Computed values

According to r2SCAN, tetragonal AuMg2NNi (P4/mmm) has a 3d orbital population per Ni atom (occupied states) of 8.7, a centroid of the occupied Ni 3d PDOS (EF = 0) of -2.10 eV, a 5d orbital population per Au atom (occupied states) of 9.8, a centroid of the occupied Au 5d PDOS (EF = 0) of -4.99 eV, a 2p orbital population per N atom (occupied states) of 4.7 and a centroid of the occupied N 2p PDOS (EF = 0) of -4.85 eV.
According to r²SCAN+rVV10, monoclinic Se4SnU (C2/m) has a formation energy from the elements of -0.89 eV per atom.
According to r2SCAN, Cs3Ga2F9 (P63/mmc) has a hole effective mass in the ab plane of 20 m_e and a c-axis hole effective mass of 9.5 m_e.
At the r2SCAN level, beta-B3BiO6 shows a me* at 2° from a of 3.9 m_e, an electron effective mass along [010] of 5.2 m_e and an effective mass of electrons at an angle of 2° to the normal of the ab plane of 29 m_e.